LaLuO3 [P3m1], -0.8% uniaxial strain along [0001] / AM05 / volume 14 Å³/atom
AlB2-type hafnium diboride [P6/mmm] / DFT-PBE / density of states within about 0.2 eV of the Fermi level 0.101 states/eV per atom
LiBS2 [P3m1], -2% uniaxial strain along [0001] / DFT (LDA) / volume 14 Å³/atom
PtNiGeSi [Pm], under 10 GPa / PET-OMat-S (machine-learned potential) / volume 14 Å³/atom
LiNbO3-type magnesium metasilicate, under uniaxial strain of +3% in the [0001] direction / GW (G0W0 from PBE) / calculated smallest direct gap 7.290 eV [experimental value: unstrained MgSiO3 (enstatite, Pbca): band gap 8.8 eV (300 K, normal-incidence specular reflectance)]
Ba2TiPbO6 [P4/mmm] / BLYP / volume 16 Å³/atom
beta-beryllium oxide, -2% (001) biaxial strain / DFT-r2SCAN / energy relative to the unstrained cell 7.969 meV/atom / mean in-plane stress, positive in tension -9.011 GPa
Ag3Zn3CdSn [Pmm2] / MACE-MPA-0 (machine-learned potential) / volume 19 Å³/atom
PbSnSeTe [R3m], under 1 GPa / HSE06@PBE (remark: doubtful: the gap is so narrow that the bands may be crossed or inverted) / calculated smallest direct gap 0.028 eV
lanthanum silver oxysulfide [P4/nmm] / DFT-PBEsol / formation energy -2.1 eV/atom
TaRu2Co [P4/mmm] / DFT-PBE / elastic constant C13 222.2 GPa / elastic constant C33 366.0 GPa / elastic constant C44 175.9 GPa / Poisson's ratio (Hill average) 0.299 / longitudinal speed of sound in a polycrystal 5.726 km/s / transverse speed of sound in a polycrystal 3.068 km/s
2H-copper indium oxide [P63/mmc], -3% (0001) biaxial strain / PET-OMAD-S (machine-learned potential) / energy relative to the unstrained cell 15.29 meV/atom / mean in-plane stress, positive in tension -6.151 GPa